DFT results

With PBEsol, we obtain for CsSrI3 [Pm-3m] a VRH Poisson's ratio of 0.307, a polycrystalline longitudinal sound velocity of 2.446 km s⁻¹, a transverse elastic wave velocity in the polycrystal of 1.292 km s⁻¹ and a ΘD (elastic) of 116.2 K.
Calculations on LiFe6SnGe3 [No. 160] with MS2 yield a D(E) averaged from about 0.4 eV below to about 0.4 eV above EF of 0.500 states/eV per atom, a spin polarization around the Fermi energy of -48.42 % and a largest local spin magnetic moment μ_spin of 1.667 Bohr magnetons.